DFT results

Ta [Im-3m] (in shear on (001) along [100], other stresses relaxed) was studied in DFT (PBEsol) (remark: the same calculation in r2SCAN missed its lab check; the crystal gives way abruptly), where its ideal shear strength (first maximum of the true stress) equals 14.9 GPa.
Within RPBE, NbN [Fm-3m] (in shear on (110) along [1-10], other stresses relaxed) (remark: the same calculation in r2SCAN missed its lab check; in r2SCAN the structure is unstable, or nearly so, even before it's strained; earlier instabilities weren't tested) is found to have an ideal shear strength (first maximum of the true stress) of 21.8 GPa.